{"formula": "monoclinic Y₂Mg₂Cu₃", "sg": "No. 12", "xc": "r²SCAN", "mean Bader charge (Y) [e]": 1.33, "mean Bader charge (Mg) [e]": 1.40, "mean Bader charge (Cu) [e]": -1.82}
{"formula": "filled skutterudite EuOs₄Sb₁₂", "xc": "r2SCAN+rVV10", "bulk modulus [GPa]": 111}